La2BiInO7 (Imma), at 300 K | r²SCAN | frequency below which heat is carried in 100 nm grains (50%): 61 cm-1 | frequency below which heat is carried in 100 nm grains (90%): 183 cm-1
GeTe₂O₆ (#14), for T = 300 K | r²SCAN | frequency below which heat is carried in 100 nm grains (50%): 59 cm-1 | frequency below which heat is carried in 100 nm grains (90%): 143 cm-1